Computed values

With r²SCAN+rVV10, we obtain for Pca2₁ HfO₂ with 6.25% Gd on cation sites, compensated by vacancies on 1.56% of O sites (biaxially strained (0%) (001) film, single Hf₃₀Gd₂O₆₃ SQS, coherent polarization reversal, O-crossing path through Pbcm (cation planes traversed)) (remark: not checked against measurements) an activation barrier for ferroelectric switching of 161.9 meV per formula unit, a total energy change on polarization reversal with the dopant configuration frozen of 3.8 meV per formula unit and a Ps = ΔP/2 along the c axis of 67.0 μC cm⁻².
Calculations on an O vacancy near the SiO₂/polar-GaN interfaces (2.8 Å into the amorphous SiO2 from interface 2, the N face, (000-1), of GaN against SiO2, total charge 0, reaction: Si-Si + H2 → Si-H + H-Si) with r²SCAN (remark: one path at one site in one model; only H's modes are counted; not checked against measurements) yield a ΔZPE of the forward barrier for H of 0.058 eV, a ZPE correction to the forward barrier (D) of 0.041 eV, a zero-point correction to the reverse barrier with hydrogen of -0.108 eV, a ZPVE correction to the reverse reaction barrier with D of -0.076 eV, a zero-point vibrational energy (ZPVE) correction to the energy of reaction, with H of 0.166 eV and a ΔZPE of reaction for D of 0.117 eV.
Calculations on the gas-phase ligand exchange Ti(CH3)2Cp2 + BH3 → TiH(CH3)Cp2 + BH2CH3 with PBE0-D3(BJ)//ωB97X-D3(BJ) (remark: not checked against measurements) yield a ΔH_rxn at 298 K of -50.8 kJ mol⁻¹.
With rev-vdW-DF2, we obtain for OH adsorbed on Mo(321) with an F precoverage of 10.8 nm⁻² (slab cell with a surface area of 1.11 nm²) a q_ads (Bader) of -0.56 e, a change in surface work function after adsorption of 0.00 eV and a harmonic ν_max of the adsorbate of 3463 cm^-1.
Calculations on an ordered monolayer of the phosphonic acid C2H7O3P (R-PO(OH)2 → RPO3H* + H*, R = ethyl, H* on a surface anion) on bare rutile TiO2(110) (2.61 molecules per nm², 1 per cell) with optB88-vdW on rev-vdW-DF2 geometries (remark: this kind of calculation missed its lab check; sensitive to the slab's thickness; such changes were mostly too negative) yield a work function change upon coating (vacuum level shift, no band bending) of -1.46 eV.
Calculations on gaseous La(OH)(OEt)2 (name: diethoxo(hydroxo)lanthanum) with PBE0-D3(BJ)//ωB97X-D3(BJ) (remark: not checked against measurements) yield an ionization energy without geometry relaxation of 8.62 eV, an adiabatic ionisation potential (AIP) of 8.03 eV, a vertical electron affinity (VEA) of 0.39 eV, an electron affinity (adiabatic) of 0.45 eV and an anion vertical detachment energy of 0.60 eV.
With r²SCAN+rVV10//rev-vdW-DF2, we obtain for the formation of RhCl(PF₃)* and PF₃* from RhCl(PF₃)₂* on rhodium (211) precovered with NH at an areal density of 7.9 × 10¹⁴ cm⁻² (slab cell with a surface area of 1.78 nm²) (remark: the same calculation in rev-vdW-DF2 missed its lab check on clean surfaces' barriers; an adsorbed state may be short-lived; it may split as it lands; the saddle has no imaginary mode on a rigid slab; the slab's lower magnetic state isn't used; the top lies below the separated reactants or products) an ETS − EIS, with the adsorbed reactant as initial state of -0.41 eV.
Calculations on an In atom (bonded to 5 O and 1 H; to 6 O without the defect; 2.19 Å from the defect) at an O vacancy holding two H (charge +2; as one H on metal and a hydroxyl; the missing O was bonded to 2 In and 2 Ga; nearest metals Ga at 1.9 Å, In at 2.2 Å, In at 2.3 Å, Ga at 3.3 Å and Ga at 3.5 Å) in amorphous indium-gallium oxide (2:1 In:Ga) with r²SCAN (remark: such values missed their lab check, which had only other elements; a learned potential made the glass) yield a ¹¹⁵In quadrupole coupling C_Q (eQV_zz/h) of 295 MHz and a quadrupolar asymmetry of 0.26.
With rev-vdW-DF2, we obtain for the band of the O-H stretch of hydrogen-bonded OH bonded to Si (2 modes per cell) at the reacting site before the step O-Hf(C5H5)(OH)2* + H2O → O-Hf(OH)3* + CpH (earlier: HfCp(NMe2)3 binds at O-H and loses NMe2 as HNMe2, then H2O replaces the grafted group's NMe2 with OH, releasing HNMe2 (twice)) on α-cristobalite SiO₂(101) surface with 4.9 single silanol groups per nm² (1.6 nm² per periodic cell) an average interatomic distance in the bonds that stretch of 0.994 Å.
Calculations on m-Hf₀.₅Zr₀.₅O₂ (space group P21/c) with substitutional La at 6.25% and Gd at 6.25% of cation sites plus charge-compensating vacancies at 3.12% of O sites (fully relaxed, single Hf₁₄Zr₁₄La₂Gd₂O₆₂ SQS) with LDA (remark: not checked against measurements) yield a relative energy with respect to the ferroelectric Pca2_1 phase of -5.0 meV per formula unit.
Calculations on an O atom (bonded to 1 Si at 1.68 Å and 2 Hf at 2.15 to 2.31 Å; bonded to the added Si; 2.1 Å into the monoclinic HfO2(010) from the electrode's outer plane) at Si on Ti's site (0.5 Å outside the electrode's outer plane) in a stack of MIM structure with a monoclinic HfO₂(010) dielectric and TiN(001) electrodes with LAK ΔSCF on r²SCAN geometries (remark: atoms' shifts narrowly missed their lab check; one small model of the interface; the stack has a lower, rebuilt form; the oxide's binding energies are probably too high) yield an O 1s core-electron binding energy (CEBE) from the Fermi level, with one-line calibration to experiment of 531.46 eV.
With PBEsol on r²SCAN geometries, we obtain for Ni-site Mg in amorphous Ni₅₀Zr₅₀ (averaged over sites) (remark: not checked against measurements; a learned potential made the glass; only 1 site gave a value; sites were chosen for an easy hop of the host's atom) an energy gained on bringing a Ni vacancy from far away to a neighbouring site of 0.25 eV and a migration barrier into a neighboring Ni vacancy of 0.31 eV.
Calculations on the reaction AlCpCl2* → AlCl2* + (Cp)* on Al/Cu-terminated θ-CuAl2(101) with rev-vdW-DF2 yield a breaking Al-C bond distance at the TS of 2.79 Å, an abs(ν_imag) at the TS, rigid slab of 73 cm^-1, a Bader charge on the adsorbate in the transition state (net) of -0.43 e and a zero-point energy correction to the forward activation energy of -0.02 eV.
Calculations on nickel atom replacing sulfur in a free-standing 1T-SnS₂ monolayer with HSE (remark: the same atoms are lower as another defect; may be a broken-symmetry spin state; such sites, shapes and spins missed their lab check) yield a spin magnetic moment per supercell, charge state 0 of 0.0 μB.
With rev-vdW-DF2, we obtain for H₂ on Si-terminated tetragonal WSi₂(112) with 9.6 preadsorbed Cl atoms per nm² (slab cell with a surface area of 1.24 nm²) (remark: this method missed its lab check on clean surfaces; a stray imaginary mode, so a lower structure may lie near; the surface itself rearranges; the layer rearranges into a lower form than its reference; the search may have missed a lower arrangement of the layer; may include a further rebuilding of the surface) an adsorption energy E_ads (negative = bound) of -0.04 eV and a ΔE_ads relative to the clean surface (positive = weaker adsorption) of 0.02 eV.
Calculations on P at a vacancy trap on the Si sublattice of moly disilicide (MoSi₂) in I4/mmm (P with 5 Mo and 9 Si neighbors) with PBEsol on rescaled r²SCAN geometries (remark: not checked against measurements) yield an interstitial P–vacancy binding energy without zero-point correction (positive = attractive) of 7.76 eV and a P–vacancy binding energy (relative to interstitial P, positive for attraction, with r2SCAN ZPE correction) of 7.78 eV.
With r²SCAN+rVV10, we obtain for TaCl₅ adsorbed on Ge(100)-(2×1) with one OH and one H per dimer, all OH on the same side of the row (adsorbed without dissociation, 0.78/nm²) (remark: not checked against measurements; a bond of the surface opens) an adsorption energy (negative if bound) of -1.96 eV.
With B3LYP-D4/C-PCM with no outer waters, we obtain for [TeOF₃(OH)]²⁻(aq) (singlet, square-pyramidal) a distance from the most positive H to its bonded O atom of 0.973 Å, a zero-point energy of 48.7 kJ mol⁻¹ and a coordination number of Te of 5.
With HSE06 on r²SCAN geometries, we obtain for an O atom (bonded to 1 In and 2 Zn; 3.06 Å from the defect) at an O vacancy holding one H (charge +1; as H on metal; the missing O was bonded to 2 In, 1 Ga and 1 Zn; nearest metals In at 2.0 Å, Zn at 2.1 Å, In at 2.4 Å, Ga at 3.0 Å and Ga at 3.3 Å) in amorphous multicomponent oxide with In, Ga and Zn cations in a mole ratio of 1:3:2 (remark: such values missed their lab check; a learned potential made the glass) a C_Q(¹⁷O) of 6.15 MHz.
Calculations on Pca2₁ ZrO₂ with 6.25% La on cation sites, compensated by vacancies on 1.56% of O sites (coherent with the (001) plane of the polar phase at 0% biaxial strain, in its own most stable orientation, one SQS supercell (Zr₃₀La₂O₆₃)) with LDA (remark: not checked against measurements) yield a relative energy (polar Pca2_1 film = 0) of 0.0 meV per formula unit.
Calculations on Zn and Si co-doped wurtzite AlN (16.7% and 16.7% of cation sites, respectively) ((0001) film, +2% biaxial strain, Al₃₂Zn₈Si₈N₄₈ SQS cell, homogeneous polarization switching via the h-BN-like structure) with r²SCAN (remark: not checked against measurements) yield an activation barrier for ferroelectric switching of 388.3 meV per formula unit, a total energy change on polarization reversal with the dopant configuration frozen of 0.0 meV per formula unit and a Ps = ΔP/2 along the c axis of 129.3 μC cm⁻².
Calculations on an O atom (bonded to 2 In and 1 Ga; 2.31 Å from the defect) at an O vacancy with one H 3.5 Å away (charge -1; as H on metal; the missing O was bonded to 1 In and 2 Ga; the metals nearest to the vacant site are In at 1.5 Å, Ga at 1.7 Å, In at 2.6 Å, Ga at 2.9 Å and Ga at 3.2 Å) in amorphous multicomponent oxide with In, Ga and Zn cations in a mole ratio of 1:2:1 with r²SCAN (remark: such values missed their lab check; a learned potential made the glass; metals trap two of the electrons, and in HSE06 such forms are almost never as stable as charge +1) yield a C_Q(¹⁷O) of 3.33 MHz and a quadrupolar asymmetry of 0.27.
Calculations on Li/Si co-doped zinc-blende AlN (12.5% Li and 25% Si, as fractions of cation sites) (fully relaxed, single Al₃₀Si₁₂Li₆N₄₈ SQS) with HSE06 on r²SCAN+rVV10 geometries (remark: not checked against measurements) yield a total energy relative to the wurtzite structure of 84.6 meV per formula unit.
Calculations on the band of the bend of OH bonded to Ga and Hf (mixed with the rock of CH3 bonded to C; the higher in wavenumber of 2 such; one mode per cell) at the reacting site after the step O-H* + GaEt3 → O-GaEt2* + C2H6 on (1̄11) facet of monoclinic HfO₂ hydroxylated to 2.3 terminal and 2.3 bridging OH sites per nm² (1.3 nm² per periodic cell) with GGA-PBEsol (remark: not checked against measurements; the product may have lower forms; rough, from few k-points) yield an infrared band strength per cell, summed over the two in-plane axes of 9.2 km/mol.
Calculations on Si-Si scission of Si(OH)₃-SiH₂BH₃⁻ by HF₂⁻, aqueous phase, B:Si cluster model (explicit solvation by 3 further H2O, 1 mol dm⁻³ etchant, by an associative mechanism) with PBE0-D3(BJ)/SMD//B3LYP-D4 (remark: this method missed its lab check; continuum solvation is poor at so high a charge) yield an overall free-energy barrier ΔG‡ (25 °C, largest climb from the reactants or any earlier minimum) of 122.9 kJ mol⁻¹ and a log10(k_Eyring/s⁻¹) per bond at 25 °C with 1 mol/L etchant of -8.7.
Calculations on an O atom (bonded to 2 Ga and 1 Zn; 3.98 Å from the defect) at interstitial H (charge -1; as H on metal; nearest metals Zn at 1.7 Å, Zn at 1.8 Å, Zn at 2.9 Å, Zn at 3.0 Å and Ga at 3.1 Å) in amorphous gallium-zinc oxide (1:5 Ga:Zn) with r²SCAN (remark: such values missed their lab check; a learned potential made the glass; usually not the lowest form at this charge) yield a C_Q(¹⁷O) of 5.08 MHz and a quadrupolar asymmetry of 0.62.
Calculations on Ag_Ge in argutite (germanium(IV) oxide) (charge -1, spin 1, about D2h symmetry, nucleus: O with 3 Ge at 1.87 to 1.90 Å, 4.46 Å from the atom with the most spin, mean of 8 alike) with PBEsol on HSE06 geometries yield an isotropic hyperfine interaction with the oxygen-17 nucleus of -1.22 MHz, a ¹⁷O dipolar hyperfine coupling T (A∥ = a_iso + 2T) of -0.97 MHz, a ¹⁷O nuclear quadrupole coupling e²Qq/h of 7.82 MHz and an atomic spin population (Voronoi partitioning) of 0.010 electrons.
With transition-state theory on PBEsol with r²SCAN+rVV10's prefactor, we obtain for a single Ni adatom on 1L-WS₂ (remark: the same calculation in r2SCAN+rVV10 missed its lab check on barriers) a surface-diffusion hop rate per path, lowest-barrier direction, 25 °C of 0.00021 s⁻¹, a surface-diffusion hop rate per path, lowest-barrier direction, 100 °C of 0.42 s⁻¹, a surface-diffusion hop rate per path, lowest-barrier direction, 250 °C of 2400 s⁻¹ and a surface-diffusion hop rate per path, lowest-barrier direction, 400 °C of 300000 s⁻¹.
Calculations on Sc_Mo in rhombohedral moly disulfide with DD-RSH-CAM (remark: a charge may not be stable; this method missed its lab check) yield a lower limit of the stable charge states of -3 e.
Calculations on the N_Si–Pt_Si center in c-elemental silicon (most favourable atomic arrangement for each defect charge) with r²SCAN yield a lowest principal elastic dipole moment at charge +1 and EF = Ev (positive sign: defect expands the lattice) of -23.7 eV, a middle of the three eigenvalues of the elastic dipole P, charge state q = +1, Fermi level pinned at the VBM, P > 0 for expansion of -23.7 eV and a highest elastic dipole principal value for the defect with charge +1, Fermi level at the top of the valence band (expansion positive) of -1.5 eV.
With HSE06 on r²SCAN geometries, we obtain for a Ga atom (bonded to 6 O at 1.93 to 2.08 Å) in amorphous form of Ga₂O₃ (quenched structure 8, no defects) (remark: such values missed their lab check; a learned potential made the glass) a C_Q (e²qQ/h) of ⁷¹Ga of -8.0 MHz.
With GGA-PBEsol, we obtain for the band of the symmetric Ti-N stretch of N bonded to two C and Ti (one mode per cell) at the reacting site after the step Ti(NMe2)4 → Ti(NMe2)3* + NMe2* on Ru(0001), with a quarter layer of O in hcp hollows (2×2) (1.0 nm² per periodic cell) (remark: not checked against measurements; the product may have lower forms) an IR band intensity per simulation cell (electric field along the surface normal) of 3.6 km/mol.